Computed values

According to DFT (r2SCAN), InAl2BP4 (space group R3m, no. 160) (at 8 gigapascals) has a calculated band gap of 0.41 eV.